α-Al₂O₃, Si_Al–Hᵢ complex, lowest-energy structure taken separately for each charge by r2SCAN meta-GGA (remark: the supercell may bias an open shell's anisotropy; not checked against measurements) → linear strain dependence of the formation energy under in-plane biaxial tension on (001), defect charge -1, Fermi level pinned at the valence band edge -362 meV/%, rate of change of formation energy with axial tensile strain, stress applied along [100] only, charge -1, electron chemical potential at the valence band maximum -128 meV/%
β-Ga₂O₃ (C2/m), Ti_Ga–Oᵢ complex, lowest-energy structure taken separately for each charge by HSE06 hybrid DFT (remark: the pair may not be bound; the supercell may bias an open shell's anisotropy; not checked against measurements) → linear strain dependence of the formation energy under in-plane biaxial tension on (001), defect charge +2, Fermi level pinned at the valence band edge -130 meV/%, rate of change of formation energy with axial tensile strain, stress applied along [100] only, charge +2, electron chemical potential at the valence band maximum -1 meV/%
sinoite (Si₂N₂O), Cu_Si center, lowest-energy structure taken separately for each charge by HSE06 hybrid DFT (remark: the supercell may bias an open shell's anisotropy; not checked against measurements) → linear strain dependence of the formation energy under in-plane biaxial tension on (001), defect charge -1, Fermi level pinned at the valence band edge -137 meV/%, rate of change of formation energy with axial tensile strain, stress applied along [100] only, charge -1, electron chemical potential at the valence band maximum -91 meV/%
InGaZnO₄ (P2/m), Al_Zn–Li_Zn complex, cation-ordered phase, lowest-total-energy configuration at each defect charge by HSEsol (remark: the supercell may bias an open shell's anisotropy; not checked against measurements) → linear strain dependence of the formation energy under in-plane biaxial tension on (001), defect charge +1, Fermi level pinned at the valence band edge 141 meV/%, rate of change of formation energy with axial tensile strain, stress applied along [100] only, charge +1, electron chemical potential at the valence band maximum 29 meV/%
monoclinic HfO₂, W_Hf–V_O complex, lowest-energy structure taken separately for each charge by HSE06 hybrid DFT (remark: the supercell may bias an open shell's anisotropy; not checked against measurements) → linear strain dependence of the formation energy under in-plane biaxial tension on (001), defect charge -1, Fermi level pinned at the valence band edge 2 meV/%, rate of change of formation energy with axial tensile strain, stress applied along [100] only, charge -1, electron chemical potential at the valence band maximum -56 meV/%
MgO, V_Mg center, lowest-energy structure taken separately for each charge by HSE06 hybrid DFT (remark: the supercell may bias an open shell's anisotropy; not checked against measurements) → (dE_f/dε_∥)_min over orientations, (001) biaxial strain, tension positive, q = -1, EF = E_VBM -60 meV/%, maximum dE_f/dε over defect orientations for biaxial tensile strain in the (001) plane, q = -1, EF at the VBM -32 meV/%, strain derivative of the defect formation energy for uniaxial stress along [110] (tensile strain positive), charge state -1, EF at the VBM, minimum over defect orientations -28 meV/%, upper limit over orientations of the formation energy vs. tensile strain slope, uniaxial stress along [110], charge -1, Fermi energy at the valence band edge -15 meV/%
monoclinic ZrO₂ (P2₁/c), Mg_Zr–V_O complex, lowest-energy structure taken separately for each charge by r2SCAN meta-GGA (remark: the supercell may bias an open shell's anisotropy; not checked against measurements) → linear strain dependence of the formation energy under in-plane biaxial tension on (001), defect charge -1, Fermi level pinned at the valence band edge 0 meV/%, rate of change of formation energy with axial tensile strain, stress applied along [100] only, charge -1, electron chemical potential at the valence band maximum -52 meV/%
alpha-quartz SiO₂ (P3₂21), Pd_Si center, lowest-energy structure taken separately for each charge by HSEsol (remark: the supercell may bias an open shell's anisotropy; not checked against measurements) → linear strain dependence of the formation energy under in-plane biaxial tension on (001), defect charge -1, Fermi level pinned at the valence band edge -79 meV/%, strain derivative of the defect formation energy for uniaxial stress along [100] (tensile strain positive), charge state -1, EF at the VBM, minimum over defect orientations -43 meV/%, upper limit over orientations of the formation energy vs. tensile strain slope, uniaxial stress along [100], charge -1, Fermi energy at the valence band edge -19 meV/%
HfZrO4 (Pc), C on O's site next to Si on Hf's site, an ordered alloy, in its lowest form at each charge by HSE06 hybrid DFT (remark: the supercell may bias an open shell's anisotropy; not checked against measurements) → linear strain dependence of the formation energy under in-plane biaxial tension on (001), defect charge +1, Fermi level pinned at the valence band edge -11 meV/%, rate of change of formation energy with axial tensile strain, stress applied along [100] only, charge +1, electron chemical potential at the valence band maximum -19 meV/%
cubic yttrium(III) oxide, Mn atom occupying an Y lattice site, lowest formation energy configuration for each q by r2SCAN meta-GGA (remark: the supercell may bias an open shell's anisotropy; not checked against measurements) → lower bound over defect orientations of the formation energy change per unit tensile biaxial strain in the (001) plane, defect charge 0 50 meV/%, maximum dE_f/dε over defect orientations for biaxial tensile strain in the (001) plane, charge state 0 141 meV/%, minimum ∂E_form/∂ε over orientations, uniaxial tension along [110] with lateral relaxation, charge state 0 8 meV/%, dE_f/dε for uniaxial stress ∥ [110] (ε > 0 in tension, q = 0, max. over orientations) 105 meV/%
rutile GeO2 (P42/mnm), Y on Ge's site, in its lowest form at each charge by HSE06 hybrid DFT (remark: the supercell may bias an open shell's anisotropy; not checked against measurements) → formation energy sensitivity to equibiaxial tensile strain in the (001) plane for the defect with charge 0, ∂E_form/∂ε -262 meV/%, slope of defect formation energy vs. axial tensile strain, uniaxial stress in the [100] direction, q = 0 -72 meV/%
β-Si₃N₄, P_Si–V_N complex, lowest-energy structure taken separately for each charge by r2SCAN meta-GGA (remark: the supercell may bias an open shell's anisotropy; not checked against measurements) → linear strain dependence of the formation energy under in-plane biaxial tension on (001), defect charge -3, Fermi level pinned at the valence band edge -79 meV/%, strain derivative of the defect formation energy for uniaxial stress along [100] (tensile strain positive), charge state -3, EF at the VBM, minimum over defect orientations -37 meV/%, upper limit over orientations of the formation energy vs. tensile strain slope, uniaxial stress along [100], charge -3, Fermi energy at the valence band edge 2 meV/%
hexagonal La₂O₃, Cr_La center, lowest-energy structure taken separately for each charge by DD-r2SCAN (remark: the supercell may bias an open shell's anisotropy; not checked against measurements) → formation energy sensitivity to equibiaxial tensile strain in the (001) plane for the defect with charge 0, ∂E_form/∂ε 170 meV/%, minimum ∂E_form/∂ε over orientations, uniaxial tension along [100] with lateral relaxation, charge state 0 18 meV/%, dE_f/dε for uniaxial stress ∥ [100] (ε > 0 in tension, q = 0, max. over orientations) 62 meV/%